SiF3N(CH3)2 adsorbed on Co/Si-terminated CoSi(100); rev-vdW-DF2 (remark: this method missed its lab check); E<sub>ad</sub> (negative = bound): -0.90 eV; formation energy relative to CH<sub>4</sub>(g), NH<sub>3</sub>(g), SiH<sub>4</sub>(g), HF(g) and H<sub>2</sub>(g): -3.48 eV
SiH<sub>4</sub> adsorbed on bare rutile-phase GeO<sub>2</sub>(110), 0.93 intact molecules per nm²; r2SCAN+rVV10 (remark: not checked against measurements; depends on the slab's thickness; at best metastable, as a reacted form is lower in r2SCAN+rVV10); energy of adsorption, negative when adsorption is favorable: -0.52 eV
CoCp2 adsorbed on bare Ti(0001), 0.84 intact molecules per nm²; r2SCAN+rVV10 (remark: this method missed its lab check; partly dissociated, with a bond stretched by over 18%; may include a change of the slab's magnetic state; the slab's magnetism is unchecked; the slab's magnetism is probably much exaggerated); energy of adsorption, negative when adsorption is favorable: -5.12 eV
Hf(MeCp)2Me(OMe) adsorbed on amorphous SiO2 with 2.1 OSiMe3 and 2.1 OH per nm², 0.69 intact molecules per nm²; r2SCAN+rVV10 (remark: not checked against measurements; one small patch, and a learned potential made the glass; the surface is metastable, as it has a lower form); energy of adsorption, negative when adsorption is favorable: -1.09 eV
NH<sub>3</sub> adsorbed on the bare (0001) facet of Ru, 0.99 intact molecules per nm²; RPA@PBEsol//r2SCAN+rVV10 (remark: this method missed its lab check); energy of adsorption, negative when adsorption is favorable: -1.08 eV
W(CO)<sub>6</sub> adsorbed at the bare (101) facet of anatase-phase TiO<sub>2</sub>, 0.86 intact molecules per nm²; RPBE-D3//r2SCAN+rVV10 (remark: not checked against measurements); energy of adsorption, negative when adsorption is favorable: -0.56 eV
AlHMe2 adsorbed on hydroxylated α-Al2O3(0001), with 15.3 bridging OH per nm², 0.73 intact molecules per nm²; HSE06-D3//r2SCAN+rVV10 (remark: not checked against measurements; counts from the monomer, though the vapour can be largely dimers); energy of adsorption, negative when adsorption is favorable: -1.95 eV
ClF<sub>3</sub> adsorbed on Si(100)-(2×1) with one NH<sub>2</sub> and one H per dimer, all NH<sub>2</sub> on the same side of the row, 0.85 intact molecules per nm²; rev-vdW-DF2//r2SCAN+rVV10 (remark: not checked against measurements; at best metastable, as a reacted form is lower in r2SCAN+rVV10); energy of adsorption, negative when adsorption is favorable: -1.34 eV
F* on clean Mo(110), θ = 0.89 nm⁻²; vdW-DF2 (remark: the same calculation in r2SCAN+rVV10 missed its lab check); energy of adsorption, negative when adsorption is favorable: -4.98 eV; adsorption energy per half F<sub>2</sub> molecule consumed, free F<sub>2</sub> as reference: -4.06 eV
NH<sub>3</sub> adsorbate on a clean TaC(100) substrate, 0.78 intact molecules per nm²; rev-vdW-DF2 (remark: the same calculation in r2SCAN+rVV10 missed its lab check); energy of adsorption, negative when adsorption is favorable: -1.15 eV
SiCl<sub>4</sub> adsorbed on the bare (111) facet of Pd, 0.95 intact molecules per nm²; RPA@PBEsol//r2SCAN+rVV10 (remark: not checked against measurements; at best metastable, as a reacted form is lower in r2SCAN+rVV10); energy of adsorption, negative when adsorption is favorable: -0.24 eV
Si3H8 adsorbed on Si-terminated HfSi(210) (axes b < c < a); RPBE//rev-vdW-DF2 (remark: the same calculation in rev-vdW-DF2 missed its lab check; an adsorbate has partly split); E<sub>ad</sub> (negative = bound): -0.99 eV; E<sub>f</sub> (vs. SiH<sub>4</sub>(g), H<sub>2</sub>(g)): -0.79 eV
C2H4 adsorbed on Pt(111); optB88-vdW//rev-vdW-DF2 (remark: the same calculation in rev-vdW-DF2 missed its lab check); E<sub>ad</sub> (negative = bound): -1.46 eV; E<sub>f</sub> (vs. CH<sub>4</sub>(g), H<sub>2</sub>(g)): 0.86 eV
Si2Cl6 adsorbed on hydroxylated bixbyite Y2O3(111), with 3.1 bridging OH per nm², coverage 0.52 per nm², intact; ωB97M-V//r2SCAN+rVV10 (remark: not checked against measurements; partly dissociated, with a bond stretched by over 18%; at best metastable, as a reacted form is lower in r2SCAN+rVV10); energy of adsorption, negative when adsorption is favorable: -2.97 eV
acetic acid adsorbed on bare C54-TiSi2(001), 0.64 intact molecules per nm²; rev-vdW-DF2 (remark: not checked against measurements; the thin slab distorts; the surface is metastable, as it has a lower form); energy of adsorption, negative when adsorption is favorable: -2.07 eV
HfCp(NMe2)3 adsorbed on Si0.5Ge0.5(100)-(2×1), with one H on each dimer atom, 0.82 intact molecules per nm²; ωB97M-V//r2SCAN+rVV10 (remark: not checked against measurements; one random arrangement of the alloy); energy of adsorption, negative when adsorption is favorable: -0.81 eV